Relaxed structures from a DFT study of these cases:
- C on O's site with added H near the interface of amorphous SiO2 on amorphous InGaZnO4
- C on O's site near the interface of amorphous SiO2 on amorphous InGaZnO4

They can include metastable forms and reference structures, such as a clean host or a free molecule. Learned potentials proposed many of the starting structures, and made any amorphous part.

A periodic cell (CGa20HIn20O149Si35Zn20, charge +2, net moment 1 μB), relaxed in r2SCAN:
246
Lattice="11 0 0 0 11 0 0 0 26.3236" pbc="T T T"
O 6.854 4.574 0.009
Si 9.303 10.11 0.124
O 4.708 10.309 0.117
O 7.607 9.997 0.168
O 6.702 1.925 0.417
O 9.746 0.574 0.503
O 1.522 7.496 0.519
Zn 8.826 2.179 0.603
O 4.614 3.782 0.582
Zn 0.431 5.802 0.578
Ga 6.269 0.186 0.718
O 2.115 2.523 0.719
O 2.047 10.43 0.807
In 5.388 5.836 0.922
O 9.526 6.043 1.003
O 6.607 7.522 1.183
O 9.978 9.054 1.189
Zn 3.009 3.895 1.942
In 8.608 7.59 1.905
Ga 0.903 8.752 1.881
In 1.881 1.021 2.177
O 9.085 3.243 2.195
O 1.081 4.761 2.196
O 6.068 10.823 2.488
Zn 4.614 9.405 2.621
O 4.322 5.438 2.691
O 2.708 8.476 2.814
Ga 10.721 3.635 2.872
O 10.979 7.499 3.094
O 0.725 10.27 3.147
O 6.049 2.885 3.179
O 3.51 10.954 3.293
O 0.518 2.068 3.398
O 3.187 2.562 3.408
Zn 7.893 2.491 3.467
Zn 3.682 7.028 3.719
O 8.185 8.564 3.705
Ga 5.585 4.551 3.776
Zn 7.414 10.309 3.838
O 7.052 5.667 3.924
Zn 0.842 5.936 3.876
In 5.037 1.241 3.955
Ga 2.263 9.854 4.123
O 8.579 0.835 4.234
O 5.149 8.269 4.204
O 10.391 4.557 4.515
In 10.658 0.609 4.65
Zn 6.849 7.439 4.836
In 10.003 8.193 4.798
O 2.446 6.172 4.952
Ga 2.542 2.228 5.107
O 6.182 10.949 5.263
O 1.77 0.572 5.389
In 8.439 4.964 5.366
O 4.811 4.62 5.452
O 7.327 3.179 5.619
O 2.666 9.037 5.693
O 10.601 9.854 5.802
O 4.256 1.923 5.881
O 8.653 6.973 5.9
Zn 5.055 9.369 5.884
O 0.255 7.033 6.138
O 1.879 3.574 6.234
Ga 3.176 4.959 6.249
In 7.924 1.216 6.34
O 10.123 1.845 6.317
Zn 10.881 3.636 6.301
Ga 1.982 7.523 6.485
Ga 5.668 3.504 6.706
O 6.212 7.951 6.842
In 1.968 10.486 7.221
O 9.468 4.773 7.321
O 3.227 6.426 7.407
Ga 10.031 6.637 7.491
O 4.281 10.137 7.528
O 8.123 10.469 7.492
Ga 4.506 0.962 7.561
O 6.128 1.824 7.601
Zn 9.995 9.838 7.643
O 6.537 4.912 7.715
O 4 3.908 7.892
Ga 7.517 8.749 7.866
Zn 5.347 6.58 7.982
O 2.773 1.225 8.21
O 1.687 8.598 8.2
Zn 10.372 1.636 8.327
O 9.231 8.106 8.336
O 8.497 2.197 8.44
Ga 2.439 3 8.45
O 0.316 10.953 8.495
Ga 7.98 4.026 8.577
O 0.603 3.199 8.707
O 0.438 6.143 8.765
Ga 6.834 1.437 9.363
In 2.356 6.93 9.387
O 4.439 7.588 9.485
Ga 10.835 4.631 9.576
O 6.839 9.007 9.583
In 4.769 9.599 9.629
O 5.062 0.678 9.696
Zn 4.928 4.128 9.794
O 6.686 3.263 9.926
O 9.016 4.814 9.943
Zn 0.962 9.583 9.93
O 3.2 3.013 10.245
O 3.55 5.569 10.618
O 6.369 5.986 10.661
O 2.872 10.072 10.746
O 7.671 0.626 10.82
In 8.352 9.613 10.821
In 3.228 1.087 10.94
O 10.347 10.159 10.903
O 1.419 7.949 11.11
O 0.621 4.83 11.259
Ga 8.052 5.734 11.256
Ga 4.865 6.769 11.274
O 9.853 2.325 11.377
Zn 2.485 4.235 11.537
In 7.833 2.559 11.746
Ga 10.665 0.73 11.828
O 9.151 7.141 11.777
O 1.349 1.447 11.986
O 4.75 8.473 12.087
O 5.791 2.523 12.304
In 0.257 6.703 12.266
Zn 10.688 3.641 12.518
O 7.847 4.505 12.638
In 2.685 8.91 12.695
O 7.553 9.287 12.783
O 3.699 1.162 13.059
O 4.659 5.747 13.177
O 2.216 6.826 13.423
O 9.909 10.822 13.413
Si 5.2 1.593 13.523
O 2.547 4.147 13.475
Zn 8.478 7.778 13.498
Ga 5.65 9.32 13.506
O 6.004 0.169 13.614
O 10.504 5.293 13.649
Zn 7.944 0.07 13.667
In 6.05 4.238 13.707
Si 3.177 5.606 13.935
O 1.358 10.071 13.854
In 1.989 2.003 13.981
O 8.287 1.953 13.951
O 10.514 8.188 14.02
O 10.91 2.486 14.075
Si 10.858 9.862 14.304
O 3.96 9.386 14.475
O 5.266 2.632 14.752
H 10.785 7.704 14.826
Si 9.528 2.369 14.917
O 6.393 8.375 14.906
Si 9.803 5.256 15.093
O 7.004 5.683 15.074
C 8.298 6.338 15.096
O 9.21 3.84 15.53
O 3.482 5.674 15.529
Si 6.885 7.209 15.801
O 10.294 9.905 15.824
O 2.204 2.086 15.952
Si 3.999 9.782 16.066
O 9.765 1.414 16.184
O 10.831 5.887 16.164
O 5.3 10.722 16.278
O 2.691 10.573 16.578
O 7.842 10.74 16.596
Si 9.448 10.949 16.76
O 4.207 8.499 17.026
O 4.433 3.85 17.116
Si 3.454 5.117 17.062
Si 2.455 1.087 17.168
Si 6.433 0.236 17.294
O 6.416 7.083 17.291
O 6.291 1.843 17.44
O 1.909 4.853 17.485
Si 0.466 5.576 17.638
Si 4.953 2.6 18
Si 4.993 7.515 18.023
O 3.755 1.514 18.056
O 4.082 6.195 18.108
O 1.199 1.069 18.177
O 0.629 7.058 18.264
O 9.915 10.774 18.276
O 10.454 4.654 18.495
O 6.322 10.567 18.761
Si 10.904 0.799 19.078
O 10.019 2.141 19.279
O 5.538 8.154 19.4
O 5.354 3.163 19.463
Si 1.155 7.464 19.733
O 2.595 8.209 19.657
Si 10.259 3.656 19.769
Si 5.754 9.68 19.98
O 3.074 4.046 20.392
O 0.333 0.136 20.472
O 0.133 8.487 20.458
O 4.261 10.072 20.474
O 1.331 6.102 20.57
O 0.598 3.609 20.654
Si 4.651 3.912 20.698
O 9.039 4.172 20.715
O 5.183 5.434 20.889
Si 3.275 8.895 20.977
Si 1.745 4.633 21.082
Si 0.553 9.797 21.341
O 6.68 9.806 21.284
O 3.996 7.715 21.833
O 2.093 9.6 21.811
O 4.889 3.072 22.054
Si 4.969 6.455 22.128
Si 8.765 3.997 22.304
O 7.475 3.069 22.543
O 6.444 6.997 22.452
O 1.917 4.743 22.675
O 10.706 9.913 22.679
Si 6.665 10.401 22.82
O 5.989 0.871 22.863
O 8.852 8.078 22.883
Si 6.042 2.467 23.009
O 10.111 3.441 23.002
O 8.498 5.436 23.07
O 8.232 10.637 23.184
Si 7.814 6.915 23.262
O 4.355 5.588 23.378
Si 9.366 9.525 23.441
Si 2.894 5.069 23.907
O 5.97 9.407 23.865
O 5.727 2.91 24.538
Si 10.533 3.439 24.575
O 2.322 6.348 24.736
O 0.701 2.347 24.807
O 2.932 3.698 24.786
O 7.537 6.957 24.87
O 9.706 9.476 25.011
O 2.962 0.925 25.137
O 2.811 9.092 25.077
O 10.876 4.926 25.179
O 9.096 3.175 25.324
Si 2.207 2.371 25.422
In 8.684 5.28 25.638
Si 2.722 7.582 25.709
In 6.145 8.482 25.654
Si 3.116 10.477 25.903
Si 5.919 3.238 26.105
O 4.277 7.295 26.193

A periodic cell (CGa20HIn20O149Si35Zn20, charge +2, net moment 1 μB), relaxed in r2SCAN:
246
Lattice="11 0 0 0 11 0 0 0 26.3236" pbc="T T T"
O 6.832 4.584 0.037
Si 9.278 10.109 0.128
O 4.679 10.317 0.135
O 7.581 9.997 0.163
O 6.686 1.929 0.431
O 9.721 0.575 0.492
O 1.495 7.512 0.525
Zn 8.809 2.178 0.608
O 4.595 3.785 0.617
Zn 0.418 5.813 0.561
Ga 6.249 0.19 0.719
O 2.103 2.516 0.74
O 2.025 10.429 0.827
In 5.355 5.848 0.929
O 9.516 6.056 1
O 6.569 7.538 1.183
O 9.952 9.066 1.204
In 8.576 7.588 1.894
Ga 0.889 8.761 1.884
Zn 2.999 3.89 1.967
In 1.913 1.021 2.2
O 9.082 3.276 2.17
O 1.09 4.772 2.166
O 6.07 10.817 2.489
Zn 4.629 9.391 2.612
O 4.311 5.439 2.703
Ga 10.732 3.637 2.831
O 2.723 8.471 2.801
O 10.983 7.515 3.098
O 6.033 2.873 3.162
O 0.73 10.25 3.185
O 0.503 2.058 3.35
O 3.527 10.945 3.314
O 3.177 2.548 3.438
Zn 7.892 2.534 3.45
Zn 3.678 7.025 3.73
O 8.166 8.551 3.688
Ga 5.595 4.547 3.756
Zn 0.854 5.949 3.847
Zn 7.462 10.319 3.795
O 7.059 5.669 3.883
In 5.066 1.223 3.981
Ga 2.288 9.828 4.121
O 8.599 0.867 4.18
O 5.145 8.263 4.207
O 10.42 4.574 4.464
In 10.679 0.61 4.618
Zn 6.849 7.428 4.826
In 9.989 8.215 4.787
O 2.443 6.152 4.949
Ga 2.57 2.19 5.153
In 8.468 4.966 5.318
O 6.256 10.921 5.254
O 1.759 0.545 5.43
O 4.846 4.604 5.442
O 7.384 3.179 5.549
O 2.634 9.028 5.698
O 10.254 9.943 5.813
O 4.274 1.872 5.902
O 8.653 6.958 5.878
Zn 5.092 9.37 5.866
O 0.248 7.099 6.124
Zn 10.924 3.667 6.224
Ga 3.206 4.943 6.235
In 8.007 1.207 6.27
O 10.224 1.858 6.276
O 1.911 3.559 6.254
Ga 1.987 7.507 6.491
Ga 5.719 3.488 6.686
O 6.219 7.937 6.838
O 9.526 4.75 7.25
In 2.047 10.492 7.273
O 3.227 6.403 7.394
O 6.226 1.821 7.51
Ga 10.019 6.639 7.458
O 4.294 10.129 7.49
Ga 4.601 0.953 7.628
O 6.609 4.859 7.712
Zn 9.941 9.911 7.712
O 7.959 10.601 7.754
O 4.081 3.923 7.872
Ga 7.496 8.752 7.882
Zn 5.37 6.508 7.974
O 1.733 8.593 8.197
O 2.844 1.244 8.274
Zn 10.555 1.688 8.286
O 8.661 2.137 8.329
O 9.223 8.146 8.274
Ga 2.548 3.042 8.491
Ga 8.057 3.917 8.512
O 0.337 10.922 8.566
O 0.421 6.157 8.722
O 0.721 3.235 8.833
Ga 7.128 1.12 9.143
In 2.345 6.883 9.381
O 4.46 7.467 9.489
O 5.237 0.594 9.581
Ga 10.831 4.681 9.601
O 6.804 8.803 9.595
In 4.799 9.509 9.568
O 6.871 3.01 9.839
Zn 5.163 3.948 9.829
O 8.982 4.883 9.826
Zn 1.036 9.539 9.918
O 3.429 3.07 10.249
O 3.007 10.127 10.622
O 7.855 0.387 10.713
O 6.1 5.562 10.673
In 3.397 1.118 10.903
O 3.233 5.672 10.855
In 8.288 9.281 10.925
Ga 7.872 5.649 11.118
O 1.567 7.956 11.095
O 10.39 9.591 11.076
O 9.837 2.525 11.298
O 0.474 4.911 11.334
Ga 4.754 6.653 11.291
Zn 2.299 4.083 11.52
In 7.805 2.297 11.638
O 8.671 7.172 11.658
O 1.597 1.982 11.928
O 4.892 8.423 12.068
Ga 10.893 1.44 12.289
O 5.829 2.462 12.288
In 0.579 6.717 12.444
Zn 10.055 4.062 12.48
O 7.962 4.386 12.527
In 2.879 8.958 12.585
Si 10.834 9.717 12.657
O 1.322 10.241 12.921
O 7.633 9.276 12.979
O 9.96 0.026 13.108
O 3.741 1.115 13.076
O 4.789 5.748 13.232
O 10.537 8.321 13.443
Si 5.243 1.546 13.534
O 2.59 4.29 13.508
O 2.413 6.955 13.505
Ga 5.74 9.286 13.541
O 6.079 0.157 13.633
Zn 8.653 7.706 13.554
In 6.162 4.19 13.662
O 10.493 5.44 13.749
Zn 8.06 0.015 13.771
O 10.912 2.502 13.91
O 8.311 1.944 13.97
In 2.208 2.276 14.014
Si 3.312 5.684 13.984
O 3.958 9.461 14.44
O 5.241 2.649 14.714
Si 9.598 2.316 14.895
O 6.255 8.308 14.994
O 7.019 5.621 15.099
Si 9.835 5.288 15.21
C 8.292 6.304 15.187
O 9.369 3.783 15.554
O 3.534 5.749 15.587
H 10.459 9.209 15.657
Si 6.85 7.159 15.834
O 9.568 9.548 15.787
O 9.906 1.204 16.016
O 2.112 2.196 15.978
Si 3.966 9.847 16.033
O 10.84 5.897 16.276
O 5.22 10.837 16.282
O 2.631 10.651 16.483
Si 9.321 10.864 16.725
O 7.72 10.957 16.665
O 4.179 8.592 17.037
Si 2.402 1.141 17.144
Si 3.435 5.206 17.117
O 4.404 3.936 17.172
Si 6.31 0.364 17.339
O 6.356 7.05 17.324
O 6.209 1.966 17.471
O 1.907 4.892 17.545
Si 0.456 5.582 17.734
O 3.69 1.571 18.047
Si 4.957 7.589 18.028
Si 4.873 2.677 18.053
O 1.163 1.088 18.162
O 4.012 6.298 18.169
O 9.932 10.723 18.196
O 0.575 7.06 18.371
O 10.449 4.623 18.552
O 6.179 10.693 18.803
Si 10.866 0.768 19.035
O 9.969 2.101 19.262
O 5.503 8.239 19.398
O 5.278 3.186 19.529
Si 10.22 3.603 19.797
Si 1.089 7.452 19.843
O 2.522 8.208 19.759
Si 5.67 9.754 20.008
O 0.301 0.101 20.425
O 3.007 4.056 20.437
O 4.178 10.103 20.536
O 0.061 8.466 20.567
O 0.547 3.554 20.703
O 8.987 4.119 20.724
O 1.244 6.078 20.664
Si 4.58 3.944 20.756
O 5.106 5.47 20.924
Si 1.671 4.602 21.142
Si 3.208 8.921 21.057
O 6.617 9.863 21.301
Si 0.491 9.817 21.376
O 3.955 7.754 21.906
O 2.02 9.627 21.886
O 4.828 3.11 22.112
Si 4.919 6.483 22.172
Si 8.72 3.99 22.317
O 6.403 7.009 22.48
O 7.422 3.078 22.575
O 1.864 4.699 22.733
O 10.612 10.014 22.684
Si 6.588 10.423 22.848
O 5.915 0.893 22.901
O 8.81 8.102 22.882
Si 5.987 2.488 23.047
O 10.068 3.435 23.014
O 8.472 5.448 23.05
Si 7.788 6.922 23.263
O 8.147 10.646 23.25
O 4.308 5.603 23.414
Si 9.304 9.549 23.458
Si 2.854 5.067 23.943
O 5.879 9.417 23.874
O 5.689 2.929 24.575
Si 10.503 3.444 24.581
O 0.676 2.36 24.824
O 2.913 3.707 24.833
O 2.271 6.354 24.754
O 7.522 6.96 24.875
O 9.678 9.462 25.019
O 2.781 9.101 25.085
O 2.93 0.926 25.15
O 10.843 4.935 25.174
O 9.066 3.182 25.332
Si 2.181 2.373 25.445
In 8.658 5.282 25.65
Si 2.692 7.591 25.715
In 6.115 8.486 25.651
Si 3.089 10.481 25.916
Si 5.898 3.246 26.14
O 4.247 7.297 26.188

A periodic cell (CGa20HIn20O149Si35Zn20, charge +2, net moment 1 μB), relaxed in r2SCAN:
246
Lattice="11 0 0 0 11 0 0 0 26.3236" pbc="T T T"
O 6.89 4.537 0.024
Si 9.326 10.091 0.11
O 4.725 10.269 0.14
O 7.633 9.968 0.176
O 6.72 1.888 0.423
O 9.764 0.552 0.516
O 1.557 7.463 0.525
Zn 8.832 2.151 0.617
O 4.645 3.754 0.584
Zn 0.457 5.78 0.576
Ga 6.284 0.149 0.729
O 2.157 2.495 0.735
O 2.058 10.397 0.82
In 5.417 5.799 0.93
O 9.551 6.01 1.011
O 6.638 7.485 1.179
O 10.01 9.03 1.165
In 8.635 7.574 1.89
Ga 0.927 8.744 1.865
Zn 3.019 3.874 1.956
In 1.88 1.002 2.191
O 9.062 3.225 2.205
O 1.077 4.733 2.199
O 6.068 10.803 2.505
Zn 4.616 9.391 2.644
O 4.314 5.42 2.686
O 2.725 8.463 2.825
Ga 10.706 3.624 2.873
O 10.982 7.495 3.083
O 6.02 2.862 3.184
O 0.73 10.254 3.152
O 3.506 10.938 3.318
O 0.481 2.041 3.374
O 3.163 2.549 3.438
Zn 7.867 2.493 3.482
Zn 3.684 7.005 3.731
O 8.175 8.56 3.679
Ga 5.561 4.531 3.788
O 7.023 5.649 3.928
Zn 0.833 5.923 3.858
Zn 7.411 10.296 3.856
In 5.027 1.221 3.984
Ga 2.257 9.832 4.134
O 5.145 8.254 4.249
O 8.561 0.836 4.257
O 10.376 4.544 4.515
In 10.651 0.608 4.657
In 9.98 8.187 4.775
O 2.424 6.164 4.941
Zn 6.84 7.426 4.863
Ga 2.549 2.225 5.15
O 6.184 10.917 5.283
O 1.748 0.576 5.407
In 8.414 4.959 5.37
O 4.772 4.601 5.454
O 7.301 3.168 5.605
O 2.647 9.024 5.71
O 10.568 9.851 5.78
O 4.254 1.9 5.909
O 8.608 6.979 5.871
Zn 5.033 9.328 5.946
O 0.195 7.031 6.12
O 10.104 1.864 6.332
O 1.87 3.566 6.283
Zn 10.872 3.671 6.319
Ga 3.161 4.988 6.28
In 7.892 1.231 6.354
Ga 1.912 7.517 6.473
Ga 5.643 3.521 6.726
O 6.21 7.95 6.925
In 1.992 10.496 7.236
O 9.445 4.786 7.302
O 3.028 6.404 7.441
Ga 9.989 6.65 7.498
O 8.156 10.527 7.517
Ga 4.494 0.984 7.631
O 6.127 1.84 7.621
Zn 10.021 9.832 7.63
O 4.259 10.159 7.55
O 6.576 4.924 7.677
O 4 3.908 7.898
Ga 7.505 8.835 7.874
O 2.738 1.256 8.219
O 1.576 8.655 8.204
Zn 10.34 1.678 8.336
Zn 5.638 6.613 8.33
O 9.204 8.141 8.312
Ga 2.386 3.037 8.426
O 0.291 0.014 8.477
O 8.487 2.238 8.467
Ga 7.965 4.048 8.582
O 0.55 3.251 8.741
O 0.351 6.18 8.78
Ga 6.801 1.474 9.406
In 2.283 6.961 9.381
O 4.349 7.633 9.482
Ga 10.77 4.684 9.631
O 6.819 9.085 9.588
O 5.025 0.716 9.701
In 4.737 9.621 9.7
Zn 4.831 4.115 9.808
O 6.62 3.302 9.933
O 8.939 4.888 9.94
Zn 0.92 9.627 9.943
O 3.116 3.046 10.235
O 6.275 6.107 10.422
O 3.475 5.576 10.578
O 2.821 10.118 10.73
In 8.359 9.648 10.826
O 10.328 10.311 10.849
O 7.664 0.712 10.861
In 3.132 1.129 10.943
O 1.364 8.007 11.079
Ga 7.921 5.861 11.191
O 0.519 4.972 11.31
Ga 4.776 6.747 11.296
O 9.785 2.493 11.402
Zn 2.362 4.286 11.508
O 8.966 7.31 11.655
Ga 10.595 0.88 11.826
In 7.759 2.707 11.776
O 1.28 1.586 11.984
O 4.747 8.518 12.021
In 0.125 6.903 12.32
O 5.734 2.553 12.363
Zn 10.591 3.813 12.578
O 7.637 4.677 12.585
In 2.691 8.916 12.696
O 7.553 9.504 12.765
O 3.611 1.134 13.041
O 4.574 5.748 13.086
O 9.904 0.027 13.391
O 2.45 4.19 13.437
O 2.175 6.87 13.388
Si 5.106 1.565 13.519
Zn 8.443 7.939 13.488
Ga 5.721 9.262 13.473
Zn 7.907 0.249 13.642
O 10.271 5.486 13.636
O 5.936 0.168 13.655
O 1.311 10.049 13.737
O 10.309 8.339 13.752
In 5.99 4.285 13.884
Si 3.115 5.635 13.898
In 1.924 2.102 13.981
O 8.212 2.127 13.981
O 10.847 2.689 14.124
Si 10.784 9.862 14.158
O 6.67 7.744 14.284
O 4.093 9.218 14.503
O 5.101 2.598 14.745
Si 9.455 2.546 14.962
Si 9.917 5.39 15.206
O 9.104 4.036 15.527
O 6.457 5.368 15.525
O 3.431 5.626 15.486
Si 6.966 6.849 15.63
C 8.846 6.87 15.623
O 10.317 10.001 15.711
O 2.149 2.159 15.953
O 0.229 5.497 16.118
H 9.376 7.701 16.095
Si 4.018 9.741 16.066
O 9.703 1.533 16.187
O 5.38 10.581 16.282
O 2.727 10.641 16.387
O 7.885 10.734 16.518
Si 9.481 0.007 16.672
O 4.524 3.771 17.043
Si 3.639 5.098 17.016
O 6.489 7.61 16.952
Si 2.472 1.098 17.101
O 4.061 8.533 17.132
Si 6.496 0.174 17.273
O 6.33 1.778 17.387
O 2.184 4.856 17.696
Si 0.672 5.409 17.67
O 4.458 6.148 17.94
Si 5.141 7.592 17.883
O 3.791 1.466 17.983
Si 5.002 2.541 17.952
O 1.246 1.011 18.143
O 0.612 6.929 18.246
O 9.953 10.754 18.179
O 10.631 4.488 18.498
O 6.408 10.558 18.764
Si 10.948 0.717 19.036
O 10.063 2.041 19.319
O 5.682 8.109 19.319
O 5.373 3.087 19.432
O 2.606 8.053 19.627
Si 1.148 7.346 19.712
Si 10.356 3.547 19.794
Si 5.815 9.624 19.938
O 0.382 0.013 20.407
O 3.136 4.026 20.43
O 0.144 8.384 20.44
O 4.287 9.957 20.373
O 1.293 5.992 20.572
O 0.678 3.468 20.707
Si 4.713 3.848 20.683
O 9.134 4.118 20.714
O 5.293 5.351 20.884
Si 3.311 8.782 20.903
Si 1.782 4.553 21.105
Si 0.597 9.696 21.302
O 6.685 9.764 21.28
O 4.057 7.63 21.775
O 2.14 9.493 21.754
O 4.949 3.003 22.038
Si 5.032 6.384 22.101
Si 8.823 3.954 22.297
O 7.532 3.025 22.534
O 6.489 6.956 22.458
O 1.941 4.7 22.698
O 10.766 9.848 22.653
Si 6.708 10.357 22.809
O 6.041 0.828 22.891
O 8.904 8.032 22.887
Si 6.099 2.426 23.007
O 10.155 3.396 23.021
O 8.545 5.392 23.062
O 8.284 10.594 23.136
Si 7.862 6.87 23.257
O 4.396 5.535 23.358
Si 9.418 9.489 23.415
Si 2.941 5.027 23.908
O 6.026 9.369 23.87
O 5.78 2.89 24.533
Si 10.572 3.404 24.589
O 2.372 6.305 24.745
O 0.739 2.316 24.833
O 2.979 3.659 24.794
O 7.585 6.915 24.868
O 9.738 9.48 24.993
O 2.836 9.058 25.089
O 2.993 0.89 25.159
O 10.905 4.897 25.187
O 9.135 3.14 25.343
Si 2.248 2.341 25.437
In 8.714 5.244 25.64
In 6.182 8.438 25.649
Si 2.759 7.545 25.714
Si 3.137 10.441 25.92
Si 5.949 3.208 26.105
O 4.313 7.265 26.199

A periodic cell (CGa20HIn20O149Si35Zn20, charge +3), relaxed in r2SCAN:
246
Lattice="11 0 0 0 11 0 0 0 26.3236" pbc="T T T"
O 6.834 4.552 0.047
Si 9.269 10.136 0.131
O 7.572 10.005 0.193
O 6.645 1.917 0.436
O 4.569 10.311 0.376
O 1.501 7.491 0.546
O 9.705 0.587 0.565
O 4.569 3.799 0.59
Zn 0.429 5.805 0.588
Zn 8.764 2.188 0.681
O 2.003 2.582 0.722
Ga 6.24 0.181 0.772
O 1.851 10.435 0.79
In 5.396 5.827 0.95
O 9.542 6.008 1.106
O 6.716 7.444 1.204
O 9.946 9.053 1.17
Ga 0.797 8.857 1.844
Zn 2.94 3.969 1.902
In 1.692 1.092 2.142
In 8.682 7.583 2.056
O 9.056 3.192 2.297
O 1.017 4.836 2.278
Zn 4.437 9.544 2.429
O 6.059 10.937 2.567
O 4.275 5.498 2.692
O 2.43 8.563 2.838
Ga 10.629 3.754 2.98
O 0.574 10.439 3.142
O 3.362 0.036 3.16
O 6.024 3.029 3.182
O 10.737 7.609 3.186
O 3.137 2.643 3.318
O 0.533 2.237 3.585
Zn 7.836 2.605 3.633
Zn 3.47 7.089 3.56
In 4.898 1.372 3.763
Ga 5.539 4.663 3.813
O 8.073 8.645 3.836
Zn 0.676 6.063 3.91
O 4.948 8.345 3.924
O 7.054 5.754 4.008
Ga 2.132 9.989 4.124
Zn 7.227 10.401 4.068
O 8.461 0.886 4.392
O 10.207 4.718 4.593
Zn 6.572 7.534 4.596
In 10.591 0.682 4.69
O 2.332 6.274 4.92
Ga 2.406 2.35 4.983
In 9.877 8.323 4.96
O 5.684 0.001 5.314
O 1.833 0.632 5.359
O 4.811 4.852 5.496
In 8.256 5.176 5.645
O 2.647 9.085 5.648
O 4.281 2.22 5.711
O 7.29 3.25 5.659
Zn 4.749 9.226 5.749
O 10.837 9.904 5.822
O 1.836 3.671 6.166
Ga 3.104 5.05 6.173
O 0.173 7.098 6.228
Zn 10.838 3.781 6.287
O 8.581 7.228 6.312
O 10.167 1.947 6.356
In 8.013 1.374 6.489
Ga 1.913 7.603 6.47
O 6.047 7.91 6.577
Ga 5.571 3.537 6.68
Ga 4.654 0.813 6.92
O 8.232 10.303 6.9
In 1.981 10.558 7.231
O 9.463 4.878 7.43
O 3.138 6.469 7.38
Ga 7.559 8.645 7.466
O 4.237 10.1 7.488
O 6.091 1.744 7.64
O 6.601 4.95 7.633
Zn 10.04 9.959 7.609
Ga 10.06 6.776 7.694
Zn 5.289 6.594 7.834
O 4.021 3.992 7.882
O 3.006 1.253 7.963
O 1.67 8.639 8.205
Zn 10.43 1.741 8.374
Ga 2.538 2.932 8.401
O 0.347 0.052 8.508
O 8.507 2.217 8.463
O 9.278 8.321 8.542
Ga 7.969 4.04 8.599
O 0.701 3.24 8.695
O 0.404 6.185 8.915
O 6.816 9.217 9.112
In 2.379 6.946 9.381
O 4.469 7.583 9.41
Ga 6.627 1.437 9.471
In 4.754 9.624 9.493
Ga 10.874 4.593 9.631
Zn 4.868 4.109 9.748
O 6.632 3.3 9.905
Zn 1 9.562 9.935
O 5.108 0.568 10.083
O 9.038 4.653 10.053
O 3.215 2.94 10.223
In 8.428 9.594 10.326
O 3.642 5.544 10.607
O 6.531 6.162 10.583
O 2.847 10.03 10.728
O 7.797 0.681 10.77
O 10.379 10.134 10.854
In 3.276 1.031 11.026
O 1.474 7.878 11.13
Ga 4.955 6.791 11.151
O 9.977 2.295 11.346
O 0.687 4.766 11.311
Ga 8.118 5.746 11.28
Zn 2.564 4.199 11.516
In 7.958 2.69 11.632
O 9.31 7.06 11.724
Ga 10.743 0.67 11.808
O 1.419 1.389 12.065
O 4.759 8.413 12.053
O 5.91 2.446 12.317
In 0.34 6.626 12.318
O 7.484 9.347 12.254
Zn 10.825 3.547 12.557
O 7.814 4.555 12.67
In 2.738 8.831 12.673
Zn 7.98 0.144 12.956
O 3.79 1.092 13.132
Zn 8.538 8.066 13.13
O 4.74 5.701 13.243
O 2.266 6.756 13.443
Ga 5.75 9.295 13.364
O 9.962 10.751 13.372
Si 5.316 1.51 13.536
O 2.62 4.095 13.454
O 6.128 0.095 13.636
In 6.057 4.152 13.704
O 10.432 5.239 13.689
O 8.369 1.896 13.765
O 1.395 9.893 13.875
In 2.09 1.988 14.035
Si 3.243 5.549 13.954
O 10.428 8.12 13.975
O 10.978 2.415 14.115
Si 10.874 9.779 14.285
O 6.954 8.202 14.453
O 4.168 9.236 14.488
Si 9.537 2.208 14.844
O 5.367 2.543 14.776
H 10.582 7.65 14.814
Si 9.906 5.042 15.182
O 7.143 5.617 15.304
O 9.196 3.66 15.52
C 8.345 6.092 15.498
O 3.494 5.6 15.552
Si 7.074 7.34 15.767
O 10.306 9.766 15.803
O 2.263 2.279 15.992
Si 4.052 9.785 16.036
O 9.708 1.241 16.105
O 10.976 5.627 16.209
O 5.437 10.556 16.345
O 2.796 10.753 16.311
O 7.901 10.536 16.833
Si 9.494 10.803 16.781
Si 2.546 1.172 17.109
O 4.593 3.832 17.118
Si 3.568 5.068 17.086
O 6.339 7.519 17.108
O 3.966 8.569 17.108
Si 6.497 0.151 17.405
O 6.386 1.771 17.46
O 2.063 4.809 17.627
Si 0.577 5.44 17.72
O 3.849 1.501 18.022
Si 5.066 2.566 18.012
O 4.261 6.182 18.049
Si 4.921 7.631 17.997
O 1.306 1.047 18.119
O 10.103 10.659 18.247
O 0.607 6.959 18.279
O 10.564 4.5 18.545
O 6.25 10.622 18.91
Si 0.051 0.705 19.053
O 10.121 2.005 19.305
O 5.507 8.173 19.392
O 5.397 3.131 19.491
O 2.554 8.093 19.712
Si 10.339 3.512 19.825
Si 1.092 7.384 19.764
Si 5.673 9.67 20.07
O 0.543 0.036 20.42
O 3.117 4.108 20.399
O 0.074 8.425 20.468
O 4.16 9.998 20.546
O 1.218 6.015 20.596
O 0.664 3.487 20.738
Si 4.684 3.891 20.719
O 9.074 4.021 20.707
O 5.289 5.381 20.955
Si 3.222 8.777 21.042
Si 1.759 4.59 21.12
Si 0.543 9.723 21.351
O 6.569 9.744 21.396
O 3.993 7.611 21.861
O 2.029 9.403 21.92
O 4.849 3.027 22.068
Si 5.011 6.4 22.183
Si 8.747 3.943 22.294
O 6.441 7.032 22.535
O 7.439 3.043 22.555
O 10.617 9.988 22.614
O 1.952 4.753 22.703
O 5.923 0.852 22.927
O 8.866 8.079 22.906
Si 6.582 10.379 22.913
Si 6.006 2.45 23.036
O 10.069 3.4 23.044
O 8.504 5.424 22.955
O 8.153 10.617 23.239
Si 7.858 6.88 23.254
O 4.402 5.534 23.436
Si 9.333 9.547 23.443
Si 2.925 5.045 23.944
O 5.885 9.438 24.013
O 5.697 2.921 24.556
Si 10.497 3.421 24.608
O 0.668 2.322 24.802
O 2.921 3.662 24.799
O 2.374 6.318 24.799
O 7.613 6.898 24.874
O 9.698 9.535 25.012
O 2.808 9.084 25.138
O 2.94 0.918 25.221
O 10.855 4.913 25.205
Si 2.162 2.365 25.434
O 9.076 3.168 25.394
In 8.684 5.264 25.747
In 6.245 8.398 25.697
Si 2.73 7.571 25.766
Si 3.028 10.466 25.983
Si 5.876 3.236 26.123
O 4.289 7.325 26.285
